{"formula": "orthorhombic Hf0.5Zr0.5O2(100) on amorphous SiO2", "case": "Zr atom (bonded to 6 O at 2.07 to 2.33 Å; 2.1 Å from the defect's centre; 4.0 Å into the orthorhombic Hf0.5Zr0.5O2 from the interface) at an O vacancy (charge 0; 4.5 Å into the orthorhombic Hf0.5Zr0.5O2 from the interface) in a stack", "xc": "PBEsol ΔSCF on HSE06 geometries", "remark": "atoms' shifts narrowly missed their lab check; one small model of the interface; the alloy is an ordered stand-in", "core-level Zr 3d binding-energy shift (relative to the same atom without the defect) [eV]": -0.87, "initial-state part of the Zr 3d shift (relative to the same atom without the defect) [eV]": -0.24, "final-state (screening) part of the Zr 3d shift (relative to the same atom without the defect) [eV]": -0.63}
{"formula": "baddeleyite (zirconium(IV) oxide)", "case": "Cl_O–Y_Zr center, charge 0, on the O site with 3 Zr at 2.05 to 2.16 Å, atom: Zr with 6 O at 2.05 to 2.28 Å and 1 Cl at 2.44 Å, 2.4 Å from the defect", "xc": "HSE06 ΔSCF on r²SCAN geometries", "remark": "such values missed their lab check, which had only other elements", "core-level Zr 3d binding-energy shift (relative to the perfect crystal) [eV]": 0.04}